Calculated properties

Q: What does PBEsol give for CoPdNi5 (space group R3m)?
A: The mean density of states in a window of roughly ±0.2 eV centred on EF is 1.449 states/eV per atom, the electron spin polarization in an energy window around EF is -74.88 % and the maximum local spin moment is 1.727 μ_B.

Q: What does GAM give for a (100)-oriented surface of orthorhombic MgNiSn2 (space group Cmmm) (4.6 Å thick layer)?
A: The mean density of states in a window of roughly ±0.2 eV centred on EF is 0.596 states/eV per atom.

Task: estimate the MS-B86bl result for a (100)-oriented surface of orthorhombic Sn3Ge5C2 (space group Imm2) (7.7 Å thick layer).
Answer: mean density of states in a window of roughly ±0.2 eV centred on EF 0.227 states/eV per atom

Q: What does HSE06 give for the (001) surface of YIr4Ge6 (space group I-42m) (8.9 Å film)?
A: The mean density of states in a window of roughly ±0.2 eV centred on EF is 0.236 states/eV per atom.

Task: estimate the LDA result for the (10-10) surface of Sc3IrRh2Sn3 (space group P-62m) (12.8 Å film).
Answer: mean density of states in a window of roughly ±0.2 eV centred on EF 0.684 states/eV per atom

Q: What does GAM give for a (010)-oriented surface of orthorhombic MgPdGa (space group Pnma) (8.3 Å thick layer) (remark: doubtful)?
A: The mean density of states in a window of roughly ±0.2 eV centred on EF is 0.322 states/eV per atom.

Task: estimate the PBEsol result for a (10-10)-oriented surface of trigonal Zr2N (space group P-3m1) (14.1 Å thick layer).
Answer: mean density of states in a window of roughly ±0.2 eV centred on EF 1.091 states/eV per atom

Task: estimate the HSE06 result for the (11-20) surface of Zr2AlN (space group R-3m) (4.8 Å film).
Answer: mean density of states in a window of roughly ±0.2 eV centred on EF 0.328 states/eV per atom

Task: estimate the PBEsol result for a (11-20)-oriented surface of trigonal YPd2ZnGa2 (space group P-3m1) (6.4 Å thick layer) (remark: doubtful).
Answer: mean density of states in a window of roughly ±0.2 eV centred on EF 0.550 states/eV per atom

Q: What does LDA give for a (100)-oriented surface of tetragonal TiNiGe2 (space group P4/nmm) (5.5 Å thick layer)?
A: The mean density of states in a window of roughly ±0.2 eV centred on EF is 0.767 states/eV per atom.

Q: What does r2SCAN give for tetragonal TaZn8 (space group I4/mmm)?
A: The mean density of states in a window of roughly ±0.2 eV centred on EF is 0.378 states/eV per atom.

Q: What does WC+SOC give for RuPt (space group P4/mmm)?
A: The mean density of states in a window of roughly ±0.2 eV centred on EF is 1.405 states/eV per atom and the mean Fermi speed is 4.370 10⁵ m/s.

Task: estimate the r2SCAN result for a (010)-oriented surface of monoclinic ZrTiMo2C4 (space group C2/m) (4.6 Å thick layer).
Answer: mean density of states in a window of roughly ±0.2 eV centred on EF 0.394 states/eV per atom

Task: estimate the HSE06 result for a slab model of the (10-10) surface of Y3CuAl5 (thickness: approx. 12 Å, indexing: ordered cell).
Answer: mean density of states in a window of roughly ±0.2 eV centred on EF 0.327 states/eV per atom

Q: What does rMS-RPBEl give for a (100)-oriented surface of tetragonal YZnRhGe2 (space group I-4m2) (6.0 Å thick layer) (remark: doubtful)?
A: The mean density of states in a window of roughly ±0.2 eV centred on EF is 0.537 states/eV per atom.

Task: estimate the r2SCAN result for a (100)-oriented surface of orthorhombic La2Rh2Pd (space group Immm) (9.1 Å thick layer).
Answer: mean density of states in a window of roughly ±0.2 eV centred on EF 0.591 states/eV per atom

Task: estimate the PBEsol result for a (001) film of TaNb11 (about 15 Å thick).
Answer: mean density of states in a window of roughly ±0.2 eV centred on EF 1.123 states/eV per atom

Q: What does HSE06 give for a (001)-oriented surface of tetragonal MgHfSb (space group P4/nmm) (7.3 Å thick layer) (remark: doubtful)?
A: The mean density of states in a window of roughly ±0.2 eV centred on EF is 0.249 states/eV per atom.

Task: estimate the LDA result for a two-dimensional (2D) nanosheet of rhombohedral MnS2 (space group R-3m) (N = 2 layers).
Answer: mean density of states in a window of roughly ±0.2 eV centred on EF 0.487 states/eV per atom, electron spin polarization in an energy window around EF -18.33 % and maximum local spin moment 2.716 μ_B

Q: What does PBEsol+SOC give for Co2ZnAl3 (space group P4/mmm)?
A: The mean density of states in a window of roughly ±0.2 eV centred on EF is 0.486 states/eV per atom, the maximum local spin moment is 0.273 μ_B and the largest orbital moment magnitude on any atom is 0.008 μ_B.

Task: estimate the HSE12 result for a (11-20)-oriented surface of trigonal FeCo4Ni (space group P3m1) (6.1 Å thick layer) (remark: doubtful: the cells may differ in a second way, such as a distortion that only some of them made, so their differences needn't come from the stated change).
Answer: mean density of states in a window of roughly ±0.2 eV centred on EF 0.134 states/eV per atom and electron spin polarization in an energy window around EF 59.33 %

Q: What does r2SCAN give for tetragonal NbW2Mo4 (space group I4mm)?
A: The mean density of states in a window of roughly ±0.2 eV centred on EF is 0.389 states/eV per atom.

Q: What does PBEsol give for a (001)-oriented surface of tetragonal SrPt4Ga2 (space group P42/mnm) (10.0 Å thick layer) (remark: doubtful)?
A: The mean density of states in a window of roughly ±0.2 eV centred on EF is 0.394 states/eV per atom.

Task: estimate the PBEsol result for tetragonal CoPtNi2 (space group I4/mmm).
Answer: mean density of states in a window of roughly ±0.2 eV centred on EF 1.304 states/eV per atom, mean Fermi speed 2.693 10⁵ m/s, electron spin polarization in an energy window around EF -67.90 %, GH 106.7 GPa, polycrystalline Young's modulus (Hill) 278.8 GPa and elastic tensor component C11 329.1 GPa